Calculated properties

Crystal; Symmetry; System; Theory; Remark; Result; experiment
triclinic MoReS2Se2; P1; nitrogen replacing sulfur (N(S)) (site 4 of 4), 1 in every 8 substituted; r2SCAN+rVV10; -; density of states within about 0.4 eV of the Fermi level 0.333 states/eV per atom; -
monoclinic ordered Sn0.125Si0.375Ge0.5; Pm; -; r2SCAN; -; computed gap between filled and empty levels 0.000 eV; -
Al3Ni2; R-3m; (10-11) surface, 9.5 Å film; PBE; -; density of states within about 0.2 eV of the Fermi level 0.584 states/eV per atom; -
rhombohedral InAlO3; R3c; tin replacing aluminum (Sn(Al)), 1 in every 8 substituted; PBE; doubtful: it includes the strain energy of another functional's geometry; substitution energy 5.48 eV; -
trigonal Cs2AgCrCl6; P-3m1; neutral cesium self-interstitial (Cs(i)), 30-site supercell, all Δμ = 0 relative to the elemental phases; PET-OMat-S (machine-learned potential); -; formation energy -0.77 eV; -
InGaP2; P3m1; (11-20) surface, 8.0 Å film; LAK; -; computed band gap 2.18 eV; bulk Ga0.5In0.5P (alloy, F-43m): band gap = 1.85 eV (direct)
Ga2Al2P3Cl3; -; (100) film, about 10 Å thick (on the ordered crystal's own axes); PBEsol; -; "lattice constant a 6.143 Å; lattice constant b 6.320 Å; mean distance to the nearest neighbour 2.345 Å; height between the outermost atoms 8.926 Å"; -
In2SbBi; P4mm; neutral Bi-on-In antisite, 32-atom cell; PBE+D3(BJ); -; density of states within about 0.4 eV of the Fermi level 0.318 states/eV per atom; -
SiSn; Pmma; (100) surface, 16.6 Å film, hydrogen-capped; HSE06; -; computed band gap 1.18 eV; -
WS3; P4/ncc; neutral S-on-W antisite, 32-atom cell; WC; -; computed gap between filled and empty levels 0.000 eV; -
Mg2Zn2SiGeO8; Imm2; -; PBEsol; -; "density 4.891 g/cm³; mean distance to the nearest neighbour 1.821 Å; lattice constant a 5.773 Å; lattice constant b 5.847 Å; lattice constant c 8.209 Å; mean distance from Si to its 4 nearest neighbours 1.678 Å"; -
(110) alpha′-CoFe surface; -; slab thickness = 4.0 Å; PBE; -; "density of states within about 0.2 eV of the Fermi level 0.779 states/eV per atom; spin polarisation near the Fermi level -57.46 %; largest spin moment on one atom 2.822 μB"; -